DFT results

When RbNaTe in P4/nmm is calculated with GW (G0W0 from r²SCAN), the calculated minimum direct energy gap is 3.645 eV.

When Sr2Ca2I3Br5 in Cm is calculated with M05, the calculated band gap is 6.20 eV.

When YNiCdSi2 in I-4m2 is calculated with mBEEF, the calculated band gap is 0.00 eV.

When CdZnSnSe4 in I-4 is calculated with r²SCAN+D3(BJ), the calculated band gap is 1.36 eV.

We ran HISS on TiRu4Al3 in P4/mmm and found that its D(E) averaged from about 0.2 eV below to about 0.2 eV above EF is 0.480 states/eV per atom.

We ran MACE-MPA-0 (machine-learned potential) on ZrTiTa2Mo6 in Amm2 and found that its arithmetic mean of the Voigt and Reuss shear moduli is 73.45 GPa, its Young's modulus E in the Hill approximation is 198.5 GPa, its max. Γ phonon freq. (computed cell) is 246.0 1/cm, its formation energy referenced to the Fmm2 phases of TiTaMo3 and ZrTaMo3 is 1.131 meV/atom, its Poisson's ratio νH in the Hill approximation is 0.351 and its longitudinal acoustic velocity (polycrystalline average) is 5.487 km s⁻¹.

We ran r²SCAN on Sc2CF2 in P-3m1 (remark: doubtful) and found that its lattice thermal conductivity κL along c at room temperature is 4.575 W/m-K.

We ran GGA-PBEsol on Cd2GeO4 (cadmium orthogermanate) in C2/m and found that its E_f is -1.29 eV atom⁻¹.

When YNi3Ag2 in P6/mmm is calculated with GGA-PBEsol, the D(E) averaged from about 0.2 eV below to about 0.2 eV above EF is 0.742 states/eV per atom, the arithmetic mean of the Voigt and Reuss shear moduli is 60.60 GPa, the Young's modulus E in the Hill approximation is 158.7 GPa, the elastic stiffness c11 is 220.1 GPa, the elastic stiffness c12 is 99.63 GPa and the elastic stiffness c13 is 85.69 GPa.

When GeSi5 in P3m1 (-2.25% biaxial strain in the (0001) plane) is calculated with GGA-PBEsol, the volume is 19.7 Å^3/atom.

We ran PET-OMat-S (machine-learned potential) on Zr3NbAl2C2 in P3m1 and found that its B0 is 129 GPa.

We ran rVV10 on Ge2BiSbSe5 in R3m and found that its volume is 27.6 Å^3/atom.

When Ti2ZrMoC4 in Pmmm is calculated with r²SCAN+SOC (remark: doubtful: it includes the strain energy of another functional's geometry), the E_f is -0.77 eV atom⁻¹.

When IrPtCu2 in P4mm is calculated with HSE, the D(E) averaged from about 0.2 eV below to about 0.2 eV above EF is 0.641 states/eV per atom and the average Fermi velocity is 4.448 10⁵ m/s.

We ran r²SCAN on ScMg6Y in P4/mmm and found that its volume is 24.1 Å^3/atom.

When CaCdO2 in P3_121 is calculated with HSE, the volume is 16.2 Å^3/atom.

When Cu5In in C2/m (-3% biaxial strain in the (001) plane) is calculated with GGA-PBEsol, the lowest zone-center optical phonon frequency (negative if imaginary) is 66.21 1/cm.

When AgAuAl2O4 in P-6m2 (+3% uniaxial strain along [0001]) is calculated with GGA-PBEsol, the lowest zone-center optical phonon frequency (negative if imaginary) is 59.15 1/cm, the mean phonon thermal conductivity κph at a temperature of 300 K is 30.60 W/m-K, the phonon thermal conductivity perpendicular to the c-axis at room temperature is 35.94 W/m-K, the lattice thermal conductivity κL along c at room temperature is 19.92 W/m-K and the isotropic average of the lattice thermal conductivity tensor at room temperature in the absence of isotopic disorder is 30.79 W/m-K.

When MgGeO3 (magnesium metagermanate) in P2_1/m (+3.6% biaxial strain in the (001) plane) is calculated with HSE06+BSE, the electron–hole binding energy of the lowest direct excitonic state is 0.851 eV, the lowest bright exciton energy is 4.141 eV and the BSE refractive index at 589 nm is 1.771. In the lab, unstrained MgGeO3 (phase not stated) shows a refractive index of 1.755 (at 589 nm, middle principal value).

We ran GGA-PBEsol on HfFe5 in P2/m (remark: doubtful: it relaxed to a cell whose proportions differ from the given one's by over 8%) and found that its volume is 12.3 Å^3/atom.

When Ga3AlAs2P2 in Cmm2 is calculated with r²SCAN, the lowest zone-center optical phonon frequency (negative if imaginary) is 89.11 1/cm, the mean phonon thermal conductivity κph at a temperature of 300 K is 34.69 W/m-K and the isotropic average of the lattice thermal conductivity tensor at room temperature in the absence of isotopic disorder is 35.50 W/m-K.

When Sc2Al2GeO8 in C2/m is calculated with HSE06+BSE, the electron–hole binding energy of the lowest direct excitonic state is 0.792 eV, the lowest bright exciton energy is 5.075 eV and the BSE refractive index at 589 nm is 1.968.

When NbV2Si in Ama2 is calculated with AM05 (remark: doubtful: it includes the strain energy of another functional's geometry), the E_f is -0.46 eV atom⁻¹.

When KLu2F7 in Cmmm is calculated with SevenNet-0 (machine-learned potential), the volume is 16.3 Å^3/atom.

We ran r²SCAN+SOC on Ag2TiSeTe2 in Cmc2_1 and found that its E_f is -0.46 eV atom⁻¹.

When Ta2Nb2CN in P3m1 (+2% biaxial strain in the (0001) plane) is calculated with LDA, the volume is 13.6 Å^3/atom.

When Ge in P42/mnm is calculated with GGA-PBEsol, the B0 is 58 GPa. In experiments on Ge (4-coordinated, Fd-3m), the bulk modulus is 75 GPa.

When In4Al4PAs7 in R3m is calculated with HISS+SOC, the calculated minimum direct energy gap is 1.667 eV and the mh* (harmonic average over directions) is 0.247 m_0.

When Al2AsSb in P-4m2 is calculated with GGA-PBEsol, the electron effective mass m* is 0.13 m_0.

We ran HSE on CoGaS in Pmn2_1 and found that its lowest zone-center optical phonon frequency (negative if imaginary) is 82.35 1/cm.

We ran GGA-PBEsol on CaHgO2 in R-3m and found that its arithmetic mean of the Voigt and Reuss shear moduli is 17.54 GPa, its Young's modulus E in the Hill approximation is 48.83 GPa, its elastic stiffness c11 is 95.11 GPa, its elastic stiffness c12 is 38.64 GPa and its elastic stiffness c13 is 57.03 GPa.

We ran LDA on MgPtPd2 in P4/mmm (-2% biaxial strain in the (001) plane) and found that its volume is 14.4 Å^3/atom.